r2SCAN run on CuNi3Sn2Sb [Cm] finished: lattice constant a = 11.95 Å, lattice constant b = 4.004 Å, lattice constant c = 5.128 Å
r2SCAN run on TiV3O8 [Pm, #6], point defect Cr_V (site 1 of 3), 1 in 6 finished: lattice constant a = 5.363 Å, lattice constant b = 3.637 Å, lattice constant c = 8.932 Å, mean distance from the doped site to its 5 nearest neighbours = 1.892 Å, change in volume per atom = -7.371 %
r2SCAN run on MgTlF3 fluoroperovskite, point defect Pb_Tl, 1 in 8 finished: lattice constant a = 4.083 Å, mean distance from the doped site to its 12 nearest neighbours = 2.820 Å, change in volume per atom = 0.177 %
r2SCAN run on PtNiGe2 [P21/m, #11] finished: lattice constant a = 5.458 Å, lattice constant b = 3.602 Å, lattice constant c = 6.064 Å, β of the conventional cell = 90.01 °
r2SCAN run on L12 ScGa3, point defect Zn_Ga, 1 in 24 finished: lattice constant a = 4.068 Å, mean distance from the doped site to its 12 nearest neighbours = 2.862 Å, change in volume per atom = -0.788 %
r2SCAN run on Sn5Ge5Si2 [P3m1, #156], point defect P_Ge (site 1 of 5), 1 in 15 finished: lattice constant a = 4.232 Å, lattice constant c = 21.06 Å, mean distance from the doped site to its 4 nearest neighbours = 2.600 Å, change in volume per atom = -0.118 %
HSE06 run on RbNaPb2As2 [P3m1, #156] finished: lattice constant a = 4.271 Å, lattice constant c = 12.25 Å, density = 5.770 g/cm³, mean distance to the nearest neighbour = 2.940 Å, shortest distance between two atoms = 2.814 Å
r2SCAN run on Ba2Al3 [P-1, #2] finished: lattice constant a = 6.915 Å, lattice constant b = 6.915 Å, lattice constant c = 7.827 Å
HSE06 run on ordered FrBr0.4I0.6 [C2/m, #12] finished: lattice constant a = 18.21 Å, lattice constant b = 5.499 Å, lattice constant c = 13.48 Å, density = 4.684 g/cm³, mean distance to the nearest neighbour = 3.835 Å, β of the conventional cell = 119.6 °
r2SCAN run on ordered Ga0.5Al0.5Sb [I-42d, #122] finished: lattice constant a = 6.162 Å, lattice constant c = 12.29 Å
r2SCAN run on SrIrZnSn [R3m], Pb substituting for Sn, 1 in 8 finished: lattice constant a = 4.445 Å, lattice constant c = 16.97 Å, mean distance from the doped site to its 6 nearest neighbours = 2.860 Å, change in volume per atom = 0.226 %
r2SCAN run on ScNi2B [P3212, #153], point defect Fe_Ni, 1 in 18 finished: lattice constant a = 4.864 Å, lattice constant c = 7.047 Å, mean distance from the doped site to its 2 nearest neighbours = 1.895 Å, change in volume per atom = -0.121 %
r2SCAN run on D022 tantalum trialuminide [I4/mmm, #139], point defect Ti_Al (site 1 of 2), 1 in 27 finished: lattice constant a = 3.855 Å, lattice constant c = 8.472 Å, mean distance from the doped site to its 12 nearest neighbours = 2.827 Å, change in volume per atom = 0.618 %
r2SCAN run on Cr3Si-type trimolybdenum silicide, point defect Bi_Mo, 1 in 24 finished: lattice constant a = 4.925 Å, mean distance from the doped site to its 14 nearest neighbours = 2.939 Å, change in volume per atom = 2.500 %
r2SCAN run on Hf4BiAsP2 [P-6m2, #187] finished: lattice constant a = 3.767 Å, lattice constant c = 12.98 Å
r2SCAN run on KTl4Br5 [Immm, #71] finished: lattice constant a = 4.707 Å, lattice constant b = 6.664 Å, lattice constant c = 23.63 Å
PBEsol run on iron pyroborate [P-1, #2], point defect Si_B (site 1 of 2), 1 in 8 finished: lattice constant a = 3.023 Å, lattice constant b = 6.613 Å, lattice constant c = 8.918 Å, mean distance from the doped site to its 3 nearest neighbours = 1.602 Å, change in volume per atom = 2.108 %
PBEsol run on V3Mo2Ru [P4/mmm] finished: lattice constant a = 3.012 Å, lattice constant c = 9.076 Å
r2SCAN run on Co3Cu2Al2 [R3m, #160], point defect Ir_Co (site 1 of 3), 8.33% Ir finished: lattice constant a = 2.630 Å, lattice constant c = 43.33 Å, mean distance from the doped site to its 12 nearest neighbours = 2.590 Å, change in volume per atom = 1.285 %
r2SCAN run on SrMg11Ni [C2/m, #12] finished: lattice constant a = 5.691 Å, lattice constant b = 14.43 Å, lattice constant c = 7.766 Å
r2SCAN run on Y2RhCoC [P4/mmm, #123] finished: lattice constant a = 4.942 Å, lattice constant c = 3.533 Å
r2SCAN run on chalcopyrite zinc tin arsenide, point defect Cd_Sn, 1 in 10 finished: lattice constant a = 5.859 Å, lattice constant c = 11.73 Å, mean distance from the doped site to its 4 nearest neighbours = 2.622 Å, change in volume per atom = -0.380 %
r2SCAN run on CsNa2SbSe4 [I-42m, #121] finished: lattice constant a = 7.694 Å, lattice constant c = 9.174 Å
r2SCAN run on CdZn6Se7 [R3m, #160] finished: lattice constant a = 4.045 Å, lattice constant c = 69.79 Å